Calculated properties

Sn substituted for Ti at the (011) twin boundary in TiSi2 (C54 structure), 0.88 solute atoms per nm², with a the shortest axis and c the longest / r²SCAN (remark: not checked against measurements) / ΔE_seg, most stable site, referenced to the like site in bulk TiSi2 (negative for binding) -0.95 eV